DFT results

## KCaCO3F (P-6m2), -2% biaxial strain in the (0001) plane
DFT-r2SCAN results
strain perpendicular to the (0001) plane: 0.979 %

## SnHf3O8 (P3m1), +1% biaxial strain in the (0001) plane
DFT (LDA) results
strain perpendicular to the (0001) plane: -1.397 %

## wurtzite InSb (P63mc), -2% biaxial strain in the (0001) plane
DFT-r2SCAN results
strain perpendicular to the (0001) plane: 0.953 %

## InGaO3 (R3c), (0001) plane strained biaxially by +1.6%
DFT-PBEsol results
strain perpendicular to the (0001) plane: -1.366 %

## BaAlSiH (P3m1), (0001) plane strained biaxially by -2.4%
DFT-PBEsol results
strain perpendicular to the (0001) plane: 2.059 %

## TaNbWC3 (P3m1), (0001) plane strained biaxially by -0.5%
DFT-r2SCAN results
strain perpendicular to the (0001) plane: 0.431 %

## MgCd5S3Se3 (P3m1), (0001) plane strained biaxially by -1%
DFT-PBE results
strain perpendicular to the (0001) plane: 0.854 %

## MoW3S8 (R3m), (0001) plane strained biaxially by -1.5%
PBE+D3(BJ) results
strain perpendicular to the (0001) plane: 0.760 %

## Zn5Ge (R32), +1.5% biaxial strain in the (0001) plane
DFT-PBE results
strain perpendicular to the (0001) plane: -2.382 %

## In2CTe (R3m), +0.5% biaxial strain in the (0001) plane
DFT-PBEsol results
strain perpendicular to the (0001) plane: -0.243 %

## ScN (P6_3/mmc), (0001) plane strained biaxially by -1.5%
DFT (LDA) results
strain perpendicular to the (0001) plane: 0.700 %

## Bi3Te2Se (P3m1), -1% biaxial strain in the (0001) plane
PBE+D3(BJ) results
strain perpendicular to the (0001) plane: 1.135 %

## TaNb2WC2 (P3m1), (0001) plane strained biaxially by -3%
DFT-PBE results
strain perpendicular to the (0001) plane: 1.940 %

## CrTiNbN3 (P3m1), (0001) plane strained biaxially by -2%
DFT-PBE results
strain perpendicular to the (0001) plane: 1.881 %

## Cd2InGa3O8 (R-3m), (0001) plane strained biaxially by +1.2%
DFT-PBEsol results
strain perpendicular to the (0001) plane: -0.893 %

## VN (P6_3/mmc), (0001) plane strained biaxially by -1%
DFT-r2SCAN results
strain perpendicular to the (0001) plane: 0.469 %